DFT results

1. ordered Mg0.5Cd0.5S0.875Se0.125 in P3m1: r2SCAN energy of formation -1.20 eV/atom
2. Y4Ta3NbO16 in C2: MACE-MPA-0 (machine-learned potential) energy of formation -3.39 eV/atom
3. S5 Se1 Sn1 Zn5 in Pm: r2SCAN (remark: doubtful: it includes the strain energy of another functional's geometry) energy of formation -0.78 eV/atom
4. Li7 Nb1 in Fm-3m: LDA (remark: doubtful: it includes the strain energy of another functional's geometry) energy of formation 0.44 eV/atom
5. Ag1 Au1 Ba2 In1 in Imm2: LDA (remark: doubtful: it includes the strain energy of another functional's geometry) energy of formation -0.51 eV/atom
6. ordered Sn0.5Ge0.5Se0.5Te0.5 in R3m: LDA (remark: doubtful: it includes the strain energy of another functional's geometry) energy of formation -0.23 eV/atom
7. Ga1 Pt6 W1 in P4/mmm: r2SCAN energy of formation -0.33 eV/atom
8. Co3 Cu1 Ni2 in P3m1: BLYP (remark: doubtful: it includes the strain energy of another functional's geometry) energy of formation 0.08 eV/atom
9. Ag2 F6 Tc1 in P-3m1: PBEsol energy of formation -1.42 eV/atom
10. Ni5Al6 in Immm: rev-vdW-DF2 (remark: doubtful: it includes the strain energy of another functional's geometry) energy of formation -0.63 eV/atom
11. ordered Ta0.5Nb0.5Co2 in P-3m1: r2SCAN+rVV10 (remark: doubtful: it includes the strain energy of another functional's geometry) energy of formation -0.10 eV/atom
12. Mo1 N5 Zr4 in R-3m: HSE06 (remark: doubtful: it includes the strain energy of another functional's geometry) energy of formation -1.53 eV/atom
13. In2Al4As5Sb in P3m1: PET-MAD-S 1.6 (machine-learned potential) energy of formation -0.44 eV/atom
14. Ni4 Si4 V1 Zr2 in Imm2: PBEsol energy of formation -0.82 eV/atom
15. ordered MgSe0.5Te0.5 in Cm, Cm configuration: r2SCAN energy of formation -1.24 eV/atom
16. MnRh5Cu2 in I4/mmm: r2SCAN+rVV10 (remark: doubtful: it includes the strain energy of another functional's geometry) energy of formation -0.06 eV/atom
17. Fr1 Rb2 Sb1 Te4 in I-42m: PBEsol energy of formation -0.60 eV/atom
18. C3 Hf1 Ti3 in Cmcm: LDA (remark: doubtful: it includes the strain energy of another functional's geometry) energy of formation -0.81 eV/atom
19. Ge1 Ni1 Se2 in P4/nmm: HSE06 (remark: doubtful: it includes the strain energy of another functional's geometry) energy of formation -0.06 eV/atom
20. HfRhIn5 in P4/mmm: r2SCAN+rVV10 energy of formation -0.30 eV/atom
21. N6 Ta1 Ti1 W4 in P-6m2: PBEsol energy of formation -0.77 eV/atom
22. Cu1 Fe3 O1 in Pm-3m: BEEF-vdW energy of formation -0.14 eV/atom
23. Al2 S2 Se3 in Cm: MACE-MPA-0+D3(BJ) (machine-learned potential) energy of formation -0.60 eV/atom
24. C9H11NO3 in P1: r2SCAN+D3(BJ) energy of formation -0.33 eV/atom
25. Al2 W1 Zn1 in I-4m2: RPA@r2SCAN energy of formation -0.10 eV/atom
26. Ca2 Mn1 N3 in P-1: r2SCAN (remark: doubtful: it includes the strain energy of another functional's geometry) energy of formation -1.00 eV/atom
27. Co1 In6 Mn5 in Immm: BEEF-vdW (remark: doubtful: it includes the strain energy of another functional's geometry) energy of formation 0.21 eV/atom
28. Cd4 Pb1 Te5 in R3m: PBEsol energy of formation -0.31 eV/atom
29. Mg2 Pb1 Te4 Zn1 in Pm: LDA energy of formation -0.50 eV/atom
30. Hf2FeIn in P4/mmm: LDA energy of formation -0.31 eV/atom
31. Pd2 Ru1 Si4 W2 in P3m1: r2SCAN energy of formation 0.02 eV/atom
32. Au1 H3 Na4 in Fmmm: MS0 (remark: doubtful: it includes the strain energy of another functional's geometry) energy of formation -0.17 eV/atom